First-principles data

Mg2Al2Te4Se in P-3m1, #164, -0.5% uniaxial strain along [1-100]
functional: HSE06+D3
average transverse strain: 0.117 %

Hf3VCN3 in Pmmm, #47
functional: SCAN+rVV10
remark: doubtful: it includes the strain energy of another functional's geometry
E_form: -1.67 eV/atom

SnPb3F4Br4 in Cm, #8, +0.8% uniaxial strain along [010]
functional: rVV10
E(ε) − E(0): 0.273 meV per atom
uniaxial tensile stress (negative in compression): 0.411 GPa

silver (Ag) in Fm-3m, #225, +3% biaxial strain in the (111) plane
functional: optB86b-vdW
basal-plane ρλ: 8.850 10⁻¹⁶ Ω m²
ρ × λ parallel to the c axis: 8.386 10⁻¹⁶ Ω m²
average in-plane stress (σxx + σyy)/2 (tensile > 0): 4.432 GPa

silver thioarsenate (Ag3AsS4) in Pmn21, #31
functional: r²SCAN
lowest optical phonon frequency at Γ (imaginary shown as negative): 25.56 cm^-1

MgGeP2 in I-42d, +1.6% uniaxial strain along [001]
functional: r²SCAN
volume: 22.2 Å³/atom

Sn2ZrS3Se3 in P3m1, #156, at 2 GPa
functional: rVV10
volume: 23.8 Å³/atom

KInCl2 in R-3m, #166
functional: HSE06
calculated energy band gap: 2.08 eV

ZrTa2C in Cmmm, #65, +2% biaxial strain in the (001) plane, other dimensions held
functional: optPBE-vdW
lowest optical phonon frequency at Γ (imaginary shown as negative): 104.5 cm^-1

MgCd2ZnTe4 in R3m
functional: HISS+SOC
calculated Eg^dir: 1.794 eV

strontium mononitride (SrN) in C2/m, #12
functional: HSE06
volume: 21.7 Å³/atom

Sc3RhZn2 in P4/mmm, #123, on the lattice of Y3RhZn2
functional: PBEsol+U
D(E) averaged from about 0.2 eV below to about 0.2 eV above EF: 0.835 states/eV per atom

CdPt5Sb in P4/mmm, #123
functional: HSE12
D(E) averaged from about 0.2 eV below to about 0.2 eV above EF: 0.291 states/eV per atom
arithmetic mean of the Voigt and Reuss shear moduli: 63.90 GPa
aggregate Young's modulus Y (VRH): 173.0 GPa
elastic stiffness coefficient c11: 247.9 GPa
elastic stiffness coefficient c12: 169.3 GPa
elastic stiffness coefficient c13: 170.5 GPa

Pd2Au2Sn in I4/mmm, #139
functional: optB88-vdW
D(E) averaged from about 0.2 eV below to about 0.2 eV above EF: 0.386 states/eV per atom

α-NaFeO2-type SrHfN2 in R-3m, -1% biaxial strain in the (0001) plane
functional: HSE06
calculated energy band gap: 0.89 eV

PdAuZn in Cm, #8, -2.25% biaxial strain in the (001) plane
functional: PBEsol
lowest optical phonon frequency at Γ (imaginary shown as negative): 81.97 cm^-1

SrLaAsS in R3m, #160
functional: vdW-DF-cx
effective mass of electrons: 0.31 m_e

Ca3VO4 in Cmmm, #65
functional: PBEsol
remark: not the ground state
shear sound speed (polycrystalline): 4.679 km/s
Debye characteristic temperature from elastic data: 668.1 K

Cs4BeAs2 in R-3m, #166
functional: HSE06
effective mass of electrons: 0.30 m_e

Au2AsPS8 in C2
functional: r²SCAN
lowest optical phonon frequency at Γ (imaginary shown as negative): 68.17 cm^-1

Ti2Ge5C7 in R3m, #160, -1.2% biaxial strain in the (0001) plane
functional: HSE06
calculated Eg^dir: 2.188 eV

Cu2SiS3 in Cmc21, #36, +2% uniaxial strain along [100], other dimensions held
functional: PBEsol
static dielectric constant ε0: 10.9

In6NP5 in Pmm2
functional: B3PW91
calculated Eg^dir: 0.756 eV

CuGaI4 in I-4, at 2 GPa
functional: HSE06
lowest optical phonon frequency at Γ (imaginary shown as negative): 45.91 cm^-1